a-SiO₂ (4.1 OH/nm²), reaction O-H* + MoCl5 → O-MoCl4* + HCl at a full inhibitor layer of (dimethylamino)dimethyl(octyl)silane (bound by SiMe2(nOct)(NMe2) + H* → SiC10H23* + C2H7N; 2.8 per nm²), 1.45 nm² of surface per supercell; optB88-vdW//r2SCAN+rVV10 (remark: not checked against measurements; one patch of a glass that a learned potential made; the slab has a lower form); reaction energy (from the separated reactants to the adsorbed products): 2.39 eV
amorphous Si₃N₄ surface with 4.3 NH₂ nm⁻² and 4.3 NH nm⁻², reaction N-H* + MoO2Cl2 → N-MoO2Cl* + HCl at a full inhibitor layer of octylphosphonic acid (bound by OctPO3H2 + NH2* → PC8H18O3* + NH3; 4.3 per nm²), 1.16 nm² slab cell, gas phase at 10 Pa; transition-state theory on optB88-vdW//r2SCAN+rVV10 (remark: not checked against measurements; from a constrained structure, not a true saddle; its edge-sharing tetrahedra may be unusually reactive; one patch of a glass that a learned potential made; other bonds change too; the slab has a lower form; the true top may be higher; with estimated vibrations); Arrhenius activation energy of the reaction from the adsorbed state (400 °C): 1.95 eV; log10 of the rate constant of the reaction from the adsorbed state in s⁻¹ (400 °C): -2.2; log10 of the reaction probability per collision (400 °C): -16.2
bare Ru(0001), reaction Ru(acac)2(CO)2 → Ru(acac)2(CO)* + CO* (Ru(acac)2(CO)2 = bis(acetylacetonato)dicarbonylruthenium) at a full inhibitor layer of bis(dimethylamino)dimethylsilane (bound by SiMe2(NMe2)2 → SiC6H17N2* + ½ H2; 1.9 per nm²), 1.57 nm² cell; r2SCAN+rVV10 (remark: not checked against measurements; the inhibitors move aside, over an unknown barrier); reaction energy (from the separated reactants to the adsorbed products): -0.71 eV
TiN(111), with a full layer of O in the places of the next N, and H on one O in three, reaction O-H* + Hf(NMe2)4 → O-Hf(NMe2)3* + HNMe2 (Hf(NMe2)4 = tetrakis(dimethylamido)hafnium) at a full inhibitor layer of 3-hexyne (bound by hexyne + H* → C6H11*; 3.1 per nm²), 1.62 nm² cell, gas at 10 Pa; transition-state theory on r2SCAN+rVV10 (remark: not checked against measurements; from a constrained structure, not a true saddle; with estimated vibrations); Arrhenius activation energy of the reaction from the adsorbed state (250 °C): 5.52 eV; log10 of the prefactor of the reaction from the adsorbed state in s⁻¹ (250 °C): 9.9; log10 of the rate constant of the reaction from the adsorbed state in s⁻¹ (250 °C): -43.3; log10 of the reaction probability per collision (250 °C): -56.8
pristine Cu(111), reaction [C5H9O2]* + Ru(tmm)(CO)3 → [C5H9O2]Ru(tmm)(CO)2* + CO (Ru(tmm)(CO)3 = tricarbonyl(trimethylenemethane)ruthenium) at a full inhibitor layer of pivalic acid (bound by tBuCOOH → C5H9O2* + ½ H2; 3.4 per nm²), 1.48 nm² slab cell, gas phase at 10 Pa; transition-state theory on rev-vdW-DF2//r2SCAN+rVV10 (remark: not checked against measurements; a higher saddle may lie on the way; an unconfirmed saddle; with estimated vibrations); log10 of the net rate per site in s⁻¹, ignoring competing reactions (150 °C): -32.4; log10 of the net rate per site in s⁻¹, ignoring competing reactions (250 °C): -26.4; log10 of the net rate per site in s⁻¹, ignoring competing reactions (350 °C): -22.3
bare cubic TaN(100), distorted, reaction Ru(EtCp)(dmpd) → C14H19Ru* + H* (by C-H scission, on the surface's metal atoms; Ru(EtCp)(dmpd) = (2,4-dimethylpentadienyl)(ethylcyclopentadienyl)ruthenium), 1.54 nm² cell; r2SCAN+rVV10 (remark: a structure isn't fully relaxed; its electronic state is in doubt; other bonds change too; the ideal slab's distortion is peculiar to this cell); C-H distance at the transition state (a bond that the reaction breaks): 1.42 Å; lower bound on the transition state's imaginary frequency: 574 cm-1; zero-point correction to the transition-state energy (relative to the separated reactants): -0.23 eV
pristine Co(0001), reaction Mo(cht)(CO)3 → Mo(cht)(CO)2* + CO* (Mo(cht)(CO)3 = tricarbonyl(cycloheptatriene)molybdenum), 0.84 nm² of surface per supercell; RPBE//r2SCAN+rVV10 (remark: not checked against measurements); reaction energy (from the separated reactants to the adsorbed products, with the surface annealed): -0.80 eV
pristine W(110), reaction Hf(NMe2)4 → Hf(NMe2)3* + NMe2* (Hf(NMe2)4 = tetrakis(dimethylamido)hafnium) at a full inhibitor layer of (tert-butyl)(dimethylamino)dimethylsilane (bound by SiMe2(tBu)(NMe2) → SiC8H20N* + ½ H2; 2.0 per nm²), 1.48 nm² of surface per supercell; r2SCAN+rVV10 (remark: not checked against measurements; the inhibitors move aside, over an unknown barrier); reaction energy (from the separated reactants to the adsorbed products): 1.49 eV
pristine Ir(111), inhibitor layer of (dimethylamino)trimethylsilane (bound by SiMe3(NMe2) → SiC5H14N* + ½ H2), 1.59 nm² of surface per supercell; optB88-vdW//r2SCAN+rVV10 (remark: r2SCAN+rVV10 missed its lab check on layers' densities and losses); reaction energy per added molecule (from 0 to 0.6 per nm²): -1.09 eV
Si0.5Ge0.5(100), with OH on each dimer's Si and H on its Ge, on alternate sides of the row, reaction O-[C3H9Si]* + Hf(NMe2)4 → O-Hf(NMe2)3* + [C3H9Si]NMe2 (Hf(NMe2)4 = tetrakis(dimethylamido)hafnium) at a full inhibitor layer of (dimethylamino)trimethylsilane (bound by SiMe3(NMe2) + H* → SiC3H9* + C2H7N; 3.3 per nm²), less one molecule per cell,, 1.22 nm² cell; HSE06-D3(BJ)//r2SCAN+rVV10 (remark: not checked against measurements; from a constrained structure, not a true saddle; one random arrangement of the alloy); transition-state energy (relative to the separated reactants): 1.57 eV; activation barrier (from the adsorbed state): 2.42 eV
amorphous Al2O3 with 7.2 OH per nm², carrying the product of O-H* + MoCp2H2 → O-MoH2(C5H5)* + CpH, reaction MoH2(C5H5)* + H2 → MoH3* + CpH, 1.11 nm² slab cell, gas phase at 10 Pa; transition-state theory on optB88-vdW//r2SCAN+rVV10 (remark: not checked against measurements; a lower path may exist; a spin crossing wasn't calculated; one patch of a glass that a learned potential made; the slab has a lower form); Arrhenius activation energy of the reaction from the adsorbed state (250 °C): 1.38 eV; log10 of the rate constant of the reaction from the adsorbed state in s⁻¹ (250 °C): -3.4; log10 of the reverse rate constant in s⁻¹ (250 °C): 6.2; log10 of the forward rate per site in s⁻¹, ignoring the reverse reaction (250 °C): -10.6
4H-SiC(0001) slab with every top-layer silicon atom terminated by one hydrogen atom, reaction Si-H* + Hf(OtBu)4 → Si-Hf(OtBu)3* + tBuOH (Hf(OtBu)4 = tetrakis(tert-butoxo)hafnium), 1.56 nm² slab cell, gas phase at 10 Pa; transition-state theory on optB88-vdW//r2SCAN+rVV10 (remark: r2SCAN+rVV10 missed its lab check on sticking probabilities; from a constrained structure, not a true saddle; on the hexagonally stacked one of this polytype's two terraces; with estimated vibrations); log10 of the net rate per site in s⁻¹, ignoring competing reactions (150 °C): -21.3; log10 of the net rate per site in s⁻¹, ignoring competing reactions (250 °C): -18.5; log10 of the net rate per site in s⁻¹, ignoring competing reactions (350 °C): -16.5; log10 of the net rate per site in s⁻¹, ignoring competing reactions (450 °C): -15.0
bare RuO₂(110) slab, reaction Hf(NMe2)4 → C8H23HfN4* + H* (by C-H scission; Hf(NMe2)4 = tetrakis(dimethylamido)hafnium), 1.18 nm² slab cell, gas phase at 10 Pa; transition-state theory on rev-vdW-DF2//r2SCAN+rVV10 (remark: this method missed its lab check on sticking probabilities; its electronic state is in doubt; r2SCAN+rVV10's magnetism here may be an artefact; with estimated vibrations); log10 of the rate constant of the reaction from the adsorbed state in s⁻¹ (250 °C): 12.5
amorphous TiO2 with 4.1 OH per nm², reaction Mo(C6H6)2 → Mo(C6H6)* + C6H6, 1.46 nm² cell; HSE06-D3(BJ)//r2SCAN+rVV10 (remark: not checked against measurements; a structure isn't fully relaxed; one patch of a glass that a learned potential made); reaction energy (from the separated reactants to the separated products): -0.03 eV
a-HfO₂ (6.7 OH/nm²), HfCl4 adsorbed on a full inhibitor layer of trichloro(propyl)silane (bound by Si(nPr)Cl3 + H* → SiC3H7Cl2* + HCl; 2.5 per nm²), less one molecule per cell,, 1.19 nm² of surface per supercell; rev-vdW-DF2//r2SCAN+rVV10 (remark: not checked against measurements; one patch of a glass that a learned potential made); molecular adsorption energy (negative if bound): -1.49 eV
pristine Mo(110), reaction MoF6 → MoF4* + F* + F* at a full inhibitor layer of acetylacetone (enol) (bound by Hacac → C5H7O2* + ½ H2; 3.3 per nm²), 1.54 nm² slab cell, gas phase at 10 Pa; transition-state theory on r2SCAN+rVV10 (remark: not checked against measurements; each molecule is taken to wait as the bound ion; the inhibitors move aside, over an unknown barrier; with estimated vibrations); log10 of the reverse rate constant in s⁻¹ (400 °C): 9.5
amorphous Si₂N₂O (1.7 NH₂/nm², 3.4 OH/nm², 3.4 NH/nm²), reaction N-H* + Ru(dmbd)(CO)3 → N-Ru(CO)3(dmbd·H)* (Ru(dmbd)(CO)3 = tricarbonyl(2,3-dimethylbutadiene)ruthenium), 1.18 nm² of surface per supercell; HSE06-D3(BJ)//r2SCAN+rVV10 (remark: r2SCAN+rVV10 missed its lab check on barriers; a lower path may exist; its edge-sharing tetrahedra may be unusually reactive; one patch of a glass that a learned potential made; the slab has a lower form); activation barrier (from the adsorbed state): 1.99 eV; transition-state energy (relative to the separated reactants): 1.11 eV
Mo native oxide, modeled as a-MoO₃ with 4.1 OH/nm², reaction Ru(tmm)(CO)3 → Ru(tmm)(CO)2* + CO (Ru(tmm)(CO)3 = tricarbonyl(trimethylenemethane)ruthenium) at a full inhibitor layer of aniline (bound by aniline + OH* → C6H6N* + H2O; 2.7 per nm²), 1.46 nm² slab cell, gas phase at 10 Pa; transition-state theory on HSE06-D3(BJ)//r2SCAN+rVV10 (remark: not checked against measurements; a structure isn't fully relaxed; from a constrained structure, not a true saddle; one patch of a glass that a learned potential made; with estimated vibrations); log10 of the net rate per site in s⁻¹, ignoring competing reactions (150 °C): -12.2; log10 of the net rate per site in s⁻¹, ignoring competing reactions (250 °C): -9.8; log10 of the net rate per site in s⁻¹, ignoring competing reactions (350 °C): -8.2
dimerized Si(100)-(2×1) surface saturated with one H atom per dimer atom, reaction Si-H* + Hf(MeCp)2Me(OMe) → Si-OMe* + HfH(MeCp)2Me (Hf(MeCp)2Me(OMe) = methoxo(methyl)bis(methylcyclopentadienyl)hafnium), 1.18 nm² of surface per supercell; rev-vdW-DF2//r2SCAN+rVV10 (remark: r2SCAN+rVV10 missed its lab check on barriers; a higher saddle may lie on the way; an unconfirmed saddle); activation barrier (from the adsorbed state): 1.48 eV; transition-state energy (relative to the separated reactants): 0.83 eV
Ru(0001), with a full layer of H in fcc hollows versus amorphous SiO2 with 4.1 OH per nm², initial uptake of methoxo(methyl)bis(methylcyclopentadienyl)hafnium with no inhibitor, precursor at 10 Pa; transition-state theory on optB88-vdW//r2SCAN+rVV10 (no better than guessing on published processes) (remark: r2SCAN+rVV10 missed its lab check on sticking probabilities; first steps on ideal surfaces, not a film's selectivity; one patch of a glass that a learned potential made; the limits are for a further step that takes 1 s or no time; the reference surface relaxed to a lower form; the slab has a lower form; this approach missed its lab check on selectivity; uptake on H-covered Ru may be too high); lower limit of log10 of the uptake rate on H-covered Ru over that on SiO2 (150 °C): -13.9; lower limit of log10 of the uptake rate on H-covered Ru over that on SiO2 (250 °C): -12.4; lower limit of log10 of the uptake rate on H-covered Ru over that on SiO2 (350 °C): -11.2; upper limit of log10 of the uptake rate on H-covered Ru over that on SiO2 (150 °C): -5.1; upper limit of log10 of the uptake rate on H-covered Ru over that on SiO2 (250 °C): -5.3; upper limit of log10 of the uptake rate on H-covered Ru over that on SiO2 (350 °C): -5.3
OH-covered wurtzite CoO(0001) (5.7 bridging OH/nm²) as a model for the native oxide on Co, reaction O-H* + Hf(NMe2)4 → O-Hf(NMe2)3* + HNMe2 (Hf(NMe2)4 = tetrakis(dimethylamido)hafnium) at a full inhibitor layer of butylphosphonic acid (bound by BuPO3H2 → PC4H10O3* + H*; 2.8 per nm²), less one molecule per cell,, 1.40 nm² of surface per supercell; optB88-vdW//r2SCAN+rVV10 (remark: not checked against measurements; a product has no bond to the surface, and might desorb; this method nearly closes the oxide's gap); reaction energy (from the separated reactants to the adsorbed products): -2.21 eV; reaction energy (from the separated reactants to the separated products): -1.50 eV
W-terminated WC(0001), bare, reaction Hf(NMe2)4 → C8H23HfN4* + H* (by C-H scission; Hf(NMe2)4 = tetrakis(dimethylamido)hafnium) at a full inhibitor layer of (dimethylamino)trimethylsilane (bound by SiMe3(NMe2) → SiC4H12N* + CH3*; 1.1 per nm²), 0.88 nm² slab cell, gas phase at 10 Pa; transition-state theory on r2SCAN+rVV10 (remark: not checked against measurements; assumes that the H is carried off; from a constrained structure, not a true saddle; other bonds change too; with estimated vibrations); log10 of the net rate per site in s⁻¹, ignoring competing reactions (150 °C): -1.5; log10 of the net rate per site in s⁻¹, ignoring competing reactions (250 °C): -2.6; log10 of the net rate per site in s⁻¹, ignoring competing reactions (350 °C): -3.3
hydroxylated monoclinic ZrO₂ (-111) surface with a bridging OH density of 4.5 nm⁻², reaction MoCl5 → MoCl4* + Cl* at a full inhibitor layer of butanal (bound by butanal + H* → C4H9O*; 3.0 per nm²), less one molecule per cell,, 1.33 nm² slab cell, gas phase at 10 Pa; transition-state theory on HSE06-D3(BJ)//r2SCAN+rVV10 (remark: not checked against measurements; an unconfirmed saddle; the true top may be higher; with estimated vibrations); log10 of the reaction probability per collision (400 °C): 0.0
clean (001) surface of C54-TiSi₂, H2O adsorbed on a full inhibitor layer of acetic acid (bound by AcOH → C2H3O2* + H*; 3.2 per nm²), 1.57 nm² of surface per supercell; r2SCAN+rVV10 (remark: this method missed its lab check on layers' densities and losses; includes a rearrangement of the surface; the slab has a lower form); molecular adsorption energy (negative if bound): -0.89 eV
bare ruthenium (Ru(0001)) versus amorphous Si₃N₄ with F at 4.3 and NH at 4.3 per nm², initial uptake of bis(ethylcyclopentadienyl)ruthenium with no inhibitor, precursor pressure at the surface 10 Pa; transition-state theory on rev-vdW-DF2//r2SCAN+rVV10 (no better than guessing on published processes) (remark: this method missed its lab check on sticking probabilities; first steps on ideal surfaces, not a film's selectivity; one patch of a glass that a learned potential made; the slab has a lower form; this approach missed its lab check on selectivity; uptake on Ru(0001) may be too high); log10 of the uptake rate on Ru(0001) over that on fluorinated Si3N4 (250 °C): 21.3; log10 of the uptake rate on Ru(0001) over that on fluorinated Si3N4 (350 °C): 18.1